First-principles data

Compound	System	Functional	Remark	¹¹⁵In NMR quadrupolar coupling parameter C_Q [MHz]
InGaZnO4 (amorphous)	In atom (bonded to 6 O at 2.10 to 2.40 Å), melt-quench model no. 5, without defects	HSE06 on r2SCAN geometries	such values missed their lab check, which had only other elements; a learned potential made the glass	-245